Computed values

Crystal	Space group	Theory	net spin moment [μB per atom]
Y2Ru3Al	P63/mmc	DFT-r2SCAN	0.36
Hf2Fe2Ir2ZnAl	P-4m2	DFT-r2SCAN	0.00
Zr2Ni3Ir3	Pmmm	DFT-r2SCAN	0.21
V6SnSb	Pm-3	DFT-r2SCAN	0.00
Ba2NiBr6	P21/c	r²SCAN+U+rVV10	0.00
LaCrAl11	C2/m	DFT-r2SCAN	0.00
Tl2Cu(SeO3)2	C2/m	r²SCAN+U+rVV10	0.00
Mn3Te8	R-3	r²SCAN+rVV10	1.18
MgV2O2(PO4)2	P1	r²SCAN+U	0.13
ScFe6Ge4	R-3m	DFT-r2SCAN	0.00
Sr4Fe3ReO12	Im-3m	r²SCAN+U	0.00
NaNpP2O7	C2	DFT-r2SCAN	0.36